Formula; Space group; System; Theory; Remark; Result; measured
Sn₂Au; I4/mmm; -; DFT (PBEsol); -; "unit-cell parameter a 3.263 Å; lattice constant c 12.91 Å; mass per unit volume 10.49 g/cm3; average nearest-neighbor distance 2.982 Å; minimum interatomic distance 2.982 Å"; Sn2Au (ε, orthorhombic, Pbca): density = 10.07 g/cm³
Mg3FeB8; Cmmm; -; DFT (PBE); -; "unit-cell parameter a 6.744 Å; unit-cell parameter b 10.50 Å; lattice constant c 3.030 Å"; -
InB2P2As; I-4m2; Te substituting for P, 1 in 10; DFT (PBEsol); -; "unit-cell parameter a 3.534 Å; lattice constant c 15.95 Å; average distance from the impurity site to the 2 nearest atoms 2.403 Å; lattice volume change on a per-atom basis 2.879 %"; -
V₂Co₃Si₄; P3̄m1; -; DFT (PBEsol); -; "unit-cell parameter a 3.742 Å; lattice constant c 9.607 Å"; -
Sn₃S₅Se; P3m1; Te_S (site 2 of 5), site fraction 1/20; PBE+D3(BJ); -; "unit-cell parameter a 3.713 Å; lattice constant c 17.80 Å; average distance from the impurity site to the 3 nearest atoms 2.865 Å; lattice volume change on a per-atom basis 1.929 %"; -
2H-SnS2; P-3m1; Al substituting for Sn, under -2.4% of biaxial strain in the (0001) plane, 25% Al; PBE+D3(BJ); -; "unit-cell parameter a 3.579 Å; lattice constant c 5.487 Å; average distance from the impurity site to the 6 nearest atoms 2.434 Å; lattice volume change on a per-atom basis -7.281 %"; -
Ga₂In₃; I4/mmm; -; DFT (PBE); -; "unit-cell parameter a 3.310 Å; lattice constant c 21.74 Å"; -
GaBNP; P6̄m2; -; PBE+D3(BJ); -; "unit-cell parameter a 3.199 Å; lattice constant c 6.673 Å"; -
zinc monoselenide (ZnSe); P4/nmm; -; PBE+D3(BJ); -; "unit-cell parameter a 4.072 Å; lattice constant c 5.193 Å; mass per unit volume 5.567 g/cm3; average nearest-neighbor distance 2.519 Å; average spacing between neighboring layers 5.193 Å"; ZnSe (F-43m): density = 5.27 g/cm³ (300 K)
Cu₅Ca; P6/mmm; Y_Ca, site fraction 1/6; DFT (PBEsol); -; "unit-cell parameter a 4.997 Å; lattice constant c 4.020 Å; average distance from the impurity site to the 18 nearest atoms 3.086 Å; lattice volume change on a per-atom basis -0.341 %"; -
In₂PSb; R3m; Te_Sb, site fraction 1/7; DFT (PBEsol); -; "unit-cell parameter a 4.397 Å; lattice constant c 21.63 Å; average distance from the impurity site to the 4 nearest atoms 2.880 Å; lattice volume change on a per-atom basis 1.063 %"; -
InAlO3; R32; Ge substituting for In, 1 in 8; DFT (PBEsol); -; "unit-cell parameter a 5.171 Å; lattice constant c 13.63 Å; average distance from the impurity site to the 6 nearest atoms 1.975 Å; lattice volume change on a per-atom basis -0.670 %"; -
orthorhombic ruthenium diboride; -; Ni_Ru, site fraction 1/8; r2SCAN meta-GGA; -; "unit-cell parameter a 2.870 Å; unit-cell parameter b 4.618 Å; lattice constant c 4.015 Å; average distance from the impurity site to the 8 nearest atoms 2.134 Å; lattice volume change on a per-atom basis -1.197 %"; -
Ge₂Si; F222; As_Ge (next to 4 Si), -1% (110) biaxial strain ({100} of the parent cubic lattice), 5% As-doped; DFT (PBEsol); -; "unit-cell parameter a 5.551 Å; unit-cell parameter b 5.661 Å; lattice constant c 16.58 Å; average distance from the impurity site to the 4 nearest atoms 2.437 Å; lattice volume change on a per-atom basis 0.195 %"; -
CdZnBa₂O₂Se₂; Pm; -; DFT (PBE); doubtful; unit-cell parameter a 7.211 Å; -
skippenite (Bi₂Se₂Te); R3̄m; -; PBE+D3(BJ); -; "unit-cell parameter a 4.231 Å; lattice constant c 28.83 Å; mass per unit volume 7.840 g/cm3; average nearest-neighbor distance 2.947 Å; average spacing between neighboring layers 9.611 Å"; a = 4.183, c = 29.12 Å (skippenite), density = 7.94 g/cm³ (skippenite, calculated from X-ray cell)